Q: What does DFT (r2SCAN) give for tetragonal Ir3RuZr2Si4 [P-4m2]?
A: The lightness (L*) is 75, the colour parameter a* is -6, the yellowness (b*) is 2 and the chroma (C*ab) is 6.

Q: What does r²SCAN+rVV10 give for rhombohedral ordered Rb0.375K0.5Li0.125I [R-3m]?
A: The computed energy gap is 4.3 eV.

Task: estimate the DFT (r2SCAN) result for tetragonal AgRbF4 [I4/mcm].
Answer: in-plane (ab) hole effective mass 4.9 m0 and hole effective mass along the c axis 22 m0

Task: estimate the DFT (r2SCAN) result for Ca3Pd4Al7 [C2/m] (remark: metallic, and in good metals electrons carry most of the heat).
Answer: bulk-to-shear modulus ratio 2.20, longitudinal speed of sound 5.48 km s⁻¹, transverse elastic wave velocity vt 2.92 km s⁻¹, vm 3.26 km s⁻¹, Debye temp. 366 K and κ_min 0.90 W/m·K